DFT results

At the PBEsol on HSE06 geometries level, Zr on Al's site in wurtzite AlN (P63mc) (charge -1, spin 1, about C3v symmetry, nucleus: Al with 4 N at 1.85 to 1.92 Å, 3.35 Å from the atom with the most spin, mean of 3 alike) (remark: the isotropic part lacks core polarization) shows an isotropic ²⁷Al hyperfine coupling a of 4.67 MHz and an axial ²⁷Al hyperfine coupling b (A∥ = a + 2b) of 0.26 MHz.
At the r2SCAN with semicore states level, an O atom (bonded to 2 Ga and 1 Zn at 1.83 to 1.89 Å) in gallium zinc oxide (amorphous, 1 Ga per 2 Zn) (quenched structure 3, no defects) (remark: such values missed their lab check; a learned potential made the glass) shows a quadrupole coupling C_Q of ¹⁷O of 5.97 MHz.
At the rev-vdW-DF2 level, dmap adsorbed on Al/Ni-terminated NiAl(110) precovered with 6.4 O per nm² (0.94 nm² cell, dmap: 1-dimethylamino-2-propoxide) (remark: the search may have missed a lower arrangement of the layer) shows a net Bader charge on the adsorbate of -0.84 e, a work function change on adsorption of -1.81 eV and a highest harmonic wavenumber of the adsorbate of 3055 cm-1.
According to optB88-vdW//rev-vdW-DF2, HF on Al/Ir-terminated IrAl(110) in the presence of preadsorbed fluorine (11.7 × 10¹⁴ atoms/cm²) (supercell area of 1.02 nm²) (remark: the same calculation in rev-vdW-DF2 missed its lab check on clean surfaces; the surface itself rearranges; the layer rearranges into a lower form than its reference; may include a further rebuilding of the surface) has an adsorption energy (negative if bound) of -0.67 eV and a change in adsorption energy from the clean surface (positive if weaker) of -0.38 eV.
At the r2SCAN level, gallium(III) antimonide (GaSb) (No. 216) (biaxial tension, εxx = εyy, σzz = 0, z ⊥ (100)) shows a distance between the Ga-Sb neighbours that the load stretches most (at 10% biaxial strain) of 2.761 Å, a distance between the Ga-Sb neighbours that the load stretches most (at 12% biaxial strain) of 2.780 Å, a distance between the Ga-Sb neighbours that the load stretches most (at 14% biaxial strain) of 2.796 Å, a distance between the Ga-Sb neighbours that the load stretches most (at 16% biaxial strain) of 2.808 Å, a distance between the Ga-Sb neighbours that the load stretches most (at 18% biaxial strain) of 2.819 Å and a distance between the Ga-Sb neighbours that the load stretches most (at 20% biaxial strain) of 2.811 Å.
According to ωB97X-D3(BJ), the gas-phase ligand exchange NiCp(NO) + AlH3 → NiH(NO) + AlH2Cp has a Al-H distance (reacting bond in the second reactant) of 1.59 Å, a Al-H Mayer bond order (reacting bond in the second reactant) of 0.95 and a Hirshfeld charge on the Al in the second reactant of 0.49 e.
At the r2SCAN level, Ni on Dy's site in Dy2O3 (Ia-3) (on the 8a site with 6 O neighbours at a mean 2.28 Å) shows a Bader charge of the Ni atom (defect charge +1) of 1.52 e, a Bader charge of the Ni atom (defect charge 0) of 1.42 e, a Bader charge of the Ni atom (defect charge -1) of 1.28 e, a Bader charge of the Ni atom (defect charge -2) of 0.67 e and a Bader charge of the Ni atom (defect charge -3) of 0.11 e.
According to r2SCAN with a full core hole, an O atom (neighbours In at 2.07 Å (which has 6 O), In at 2.07 Å (6 O), In at 2.15 Å (6 O)) in indium zinc oxide (amorphous, 5 In per 1 Zn) (defect-free, melt-quenched sample 2, broadened by 1 eV, energy scale aligned to the experimental peak of ZnO) (remark: not checked against measurements; a learned potential made the glass) has a peak cross-section of the O K-edge absorption (1st of 4 peaks) of 1.22 Mb, a peak cross-section of the O K-edge absorption (2nd of 4 peaks) of 0.66 Mb, a peak cross-section of the O K-edge absorption (3rd of 4 peaks) of 0.51 Mb and a peak cross-section of the O K-edge absorption (4th of 4 peaks) of 0.39 Mb.
According to PBEsol on HSE06 geometries, a complex of substitutional Fe on the Ga site and substitutional Sc on the Ga site in gallium(III) nitride (GaN) (charge 0, spin 5/2, about C1 symmetry, nucleus: Ga with 4 N at 1.94 to 1.95 Å, 3.21 Å from the atom with the most spin) (remark: the sign means little, as η is near 1) has a quadrupole coupling eQVzz/h of ⁶⁹Ga of -1.95 MHz.
At the r2SCAN level, a complex of substitutional La on the Hf site and an O vacancy defect in zircon-type hafnium orthosilicate (charge +1, atom: Si with 4 O at 1.60 to 1.75 Å, 2.5 Å from the defect) shows a Bader charge of Si (ground state) of 3.16 e and a change in the Bader charge of Si (from the perfect crystal) of -0.03 e.
At the r2SCAN ΔSCF on HSE06 geometries level, an O atom (bonded to 3 Al at 1.75 to 2.00 Å; 2.4 Å from the defect's centre; 3.0 Å into the amorphous Al2O3 from the interface) at an O vacancy with added 2 H (charge +4; 1.4 Å into the amorphous Al2O3 from the interface) in a stack of amorphous Al2O3 on amorphous SiO2 (remark: atoms' shifts narrowly missed their lab check; one small model of the interface; includes a wider rearrangement of the stack; an unsure alignment; the passivant doesn't stay bonded at the defect) shows a core-level O 1s binding-energy shift (relative to the same atom without the defect) of 2.19 eV.
According to r2SCAN+rVV10, the polar Pca2₁ phase of HfO2 with 6.25 cat.% Y and compensating vacancies on 1.56% of O sites ((111) film, εxx = εyy = +2%, single SQS cell (Hf30Y2O63), lowest unconstrained switching pathway found, 32 f.u. switched) (remark: not checked against measurements; the saddle is unconfirmed) has a switching barrier of 27.6 meV per formula unit.